Computed values

r2SCAN+rVV10 predicts that SrLa2SnO (strontium lanthanum tin oxide) (space group #123) has a number of electrons in occupied 5p states per Sn atom of 3.3, an EF-referenced center of mass of the occupied Sn 5p partial DOS of -2.15 eV, a number of electrons in occupied 2p states per O atom of 4.8 and an EF-referenced center of mass of the occupied O 2p partial DOS of -5.55 eV.